An O atom (bonded to 4 In; 2.66 Å from the defect) at an O vacancy holding two H (charge 0; as two H on metals; the missing O was bonded to 3 In; nearest metals In at 2.1 Å, In at 2.2 Å, In at 2.2 Å, In at 3.0 Å and In at 3.4 Å) in non-crystalline In–Ga–Zn oxide with [In]:[Ga]:[Zn] = 4:1:1 was studied in HSE06 on r²SCAN geometries (remark: such values missed their lab check; a learned potential made the glass), where its C_Q (e²qQ/h) of ¹⁷O equals -1.84 MHz.
An O atom (bonded to 4 Zn; 3.49 Å from the defect) at interstitial H (charge +1; as a hydroxyl; nearest metals Zn at 2.3 Å, Zn at 2.4 Å, Zn at 2.5 Å, Zn at 2.8 Å and In at 3.3 Å) in a-InZnO (In:Zn = 1:3) was studied in LAK on r²SCAN geometries (remark: such values missed their lab check; a learned potential made the glass; includes a lasting rearrangement of the glass), where its C_Q (e²qQ/h) of ¹⁷O equals 1.81 MHz.
Within r²SCAN with semicore states, an O atom (bonded to 1 In and 2 Ga at 1.83 to 2.27 Å) in amorphous In-Ga oxide (In:Ga = 2:1) (defect-free, quenched sample 7) (remark: such values missed their lab check; a learned potential made the glass) is found to have a C_Q (e²qQ/h) of ¹⁷O of 5.34 MHz.
Within HSE06 on r²SCAN geometries, an O atom (bonded to 1 In and 2 Ga; 2.98 Å from the defect) at interstitial H (charge -1; as H on metal; nearest metals Ga at 1.7 Å, Ga at 1.9 Å, In at 3.3 Å, Ga at 3.4 Å and Ga at 3.4 Å) in a-InGaO (In:Ga = 1:2) (remark: such values missed their lab check; a learned potential made the glass; usually not the lowest form at this charge) is found to have a C_Q (e²qQ/h) of ¹⁷O of -3.93 MHz.
An O atom (bonded to 2 Ga and 1 Zn; 3.52 Å from the defect) at an O vacancy (charge 0; the missing O was bonded to 4 Zn; nearest metals Zn at 1.6 Å, Zn at 1.8 Å, Zn at 1.8 Å, Zn at 2.9 Å and Zn at 3.1 Å) in amorphous In-Ga-Zn oxide (In:Ga:Zn = 1:3:6) was studied in DFT-r2SCAN (remark: such values missed their lab check; a learned potential made the glass), where its C_Q (e²qQ/h) of ¹⁷O equals 5.32 MHz and its quadrupolar asymmetry parameter η_Q equals 0.78.
Within LAK on r²SCAN geometries, an O atom (bonded to 3 Ga; 2.94 Å from the defect) at interstitial H (charge +1; as a hydroxyl; nearest metals Zn at 2.3 Å, Ga at 2.6 Å, Ga at 2.6 Å, Zn at 2.6 Å and Zn at 2.7 Å) in a-GaZnO (Ga:Zn = 1:1) (remark: such values missed their lab check; a learned potential made the glass) is found to have a C_Q (e²qQ/h) of ¹⁷O of 5.11 MHz.
An O atom (bonded to 1 In and 2 Ga; 3.82 Å from the defect) at two interstitial H from a split H2 (charge 0; as one H on metal and a hydroxyl; the metals nearest to either H are Zn at 1.7 Å, Zn at 1.7 Å, Zn at 2.3 Å, Ga at 2.4 Å and Ga at 2.6 Å) in amorphous InGaZnO4 of low density (5.53 g/cm³) was studied in HSE06 on r²SCAN geometries (remark: such values missed their lab check; a learned potential made the glass), where its C_Q (e²qQ/h) of ¹⁷O equals 5.71 MHz.
An O atom (bonded to 1 In and 2 Ga; 3.82 Å from the defect) at interstitial H (charge +1; as a hydroxyl; nearest metals Ga at 2.5 Å, In at 2.6 Å, Ga at 2.6 Å, In at 2.6 Å and Ga at 2.7 Å) in amorphous In-Ga oxide (In:Ga = 1:5) was studied in LAK on r²SCAN geometries (remark: such values missed their lab check; a learned potential made the glass), where its C_Q (e²qQ/h) of ¹⁷O equals 5.55 MHz.
An O atom (bonded to 1 In, 1 Ga and 1 Zn at 1.82 to 2.06 Å) in non-crystalline In–Ga–Zn oxide with [In]:[Ga]:[Zn] = 3:2:1 (quenched, defect-free, sample ID 7) was studied in r²SCAN with semicore states (remark: such values missed their lab check; a learned potential made the glass), where its C_Q (e²qQ/h) of ¹⁷O equals 3.75 MHz.
An O atom (bonded to 1 In and 2 Ga; 3.79 Å from the defect) at interstitial H (charge -1; as H on metal; nearest metals Zn at 1.6 Å, Ga at 1.8 Å, In at 3.1 Å, In at 3.3 Å and In at 3.3 Å) in non-crystalline In–Ga–Zn oxide with [In]:[Ga]:[Zn] = 3:1:1 was studied in HSE06 on r²SCAN geometries (remark: such values missed their lab check; a learned potential made the glass; usually not the lowest form at this charge), where its C_Q (e²qQ/h) of ¹⁷O equals 5.02 MHz.
An O atom (bonded to 3 Ga; 2.64 Å from the defect) at an O vacancy holding one H (charge +1; as H on metal; the missing O was bonded to 2 Ga and 1 Zn; nearest metals Ga at 1.6 Å, Zn at 2.4 Å, Ga at 2.4 Å, Ga at 3.1 Å and Ga at 3.1 Å) in a-GaZnO (Ga:Zn = 2:1) was studied in DFT-r2SCAN (remark: such values missed their lab check; a learned potential made the glass), where its C_Q (e²qQ/h) of ¹⁷O equals 4.91 MHz and its quadrupolar asymmetry parameter η_Q equals 0.44.
Within LAK on r²SCAN geometries, an O atom (bonded to 2 In and 2 Zn; 3.37 Å from the defect) at interstitial H (charge +1; as a hydroxyl; nearest metals Zn at 2.5 Å, In at 2.6 Å, Zn at 2.6 Å, Zn at 2.6 Å and In at 3.0 Å) in a-InZnO (In:Zn = 1:2) (remark: such values missed their lab check; a learned potential made the glass; includes a lasting rearrangement of the glass) is found to have a C_Q (e²qQ/h) of ¹⁷O of -1.94 MHz.